First-principles data

Calculations on AgB₂O₄ in I4̄2d with r2SCAN yield an energy above hull of 0.0 meV/atom, a cohesive energy of 5.71 eV/atom and a density of 4.66 g/cm³. With r2SCAN, we obtain for BaTiSiO₅ in C2/c a field gradient Vzz (Ba) of 16.1 ×10²¹ V/m², a field gradient's asymmetry (Ba) of 0.51, a quadrupole coupling size (Ba) of 92.2 MHz, a highest NQR line (Ba) of 48.1 MHz, a field gradient Vzz (Ti) of -11.1 ×10²¹ V/m² and a field gradient's asymmetry (Ti) of 0.62. Calculations on Hf₂InC MAX phase with r2SCAN yield a plasma frequency of 4.21 eV, a rms Fermi velocity of 7.15 ×10⁵ m/s, a resistivity times mean free path of 20.3 ×10⁻¹⁶ Ω m², a lowest plasma frequency of 2.07 eV, a highest plasma frequency of 4.94 eV and a resistivity times mean free path along best axis of 15.1 ×10⁻¹⁶ Ω m². Calculations on SrEuBr₂F₂ in P4mm with r2SCAN+rVV10 shifted to the HSE06 gap yield a refractive index at 589 nm (across c) of 1.82 and a refractive index at 589 nm (along c) of 1.78.